hexagonal La2O3, Zn-on-La substitution (Zn_La), charge 0, spin 1/2, about Cs symmetry, nucleus: La with 7 O at 2.34 to 2.80 Å, 2.8 Å from the atom with the most spin, mean of 2 alike / PBEsol on HSE06 geometries (remark: a lower, rearranged state exists; the isotropic part lacks core polarization) / ¹³⁹La Fermi contact hyperfine coupling: -7.06 MHz / ¹³⁹La dipolar hyperfine term A_dip (A∥ = A_iso + 2A_dip): -0.60 MHz